When a-Ti0.33Bi0.31Ta0.24La0.12Ox is calculated with r2SCAN+rVV10 (remark: a learned potential made the glass; this method failed its lab check; its conductivities tend to be low), the κAF at 600 K is 0.828 W/(m·K).

When a-Al0.76B0.18Si0.06Ox is calculated with r2SCAN+rVV10 (remark: a learned potential made the glass; this method failed its lab check; its conductivities tend to be low), the κAF at 100 K is 0.508 W/(m·K), the κAF at 150 K is 0.797 W/(m·K), the κAF at 200 K is 1.02 W/(m·K), the κAF at 250 K is 1.19 W/(m·K), the κAF at 400 K is 1.47 W/(m·K) and the κAF at 500 K is 1.56 W/(m·K).

We ran r2SCAN+rVV10 on a-S0.5Te0.35Ge0.15 (remark: a learned potential made the glass; this method failed its lab check; its conductivities tend to be low) and found that its κAF at 100 K is 0.126 W/(m·K), its κAF at 150 K is 0.134 W/(m·K), its κAF at 200 K is 0.138 W/(m·K), its κAF at 250 K is 0.140 W/(m·K), its κAF at 400 K is 0.143 W/(m·K) and its κAF at 500 K is 0.143 W/(m·K).

We ran r2SCAN with HSE06's shift on amorphous Zr41Ti25La23Sr11 oxide (remark: a learned potential made the glass) and found that its calculated Tauc optical gap is 4.631 eV and its refractive index at a wavelength of 633 nm is 2.103.